Computed values

We ran rVV10 on Zr2I5F (space group #38) and found that its B_0 is 15 GPa.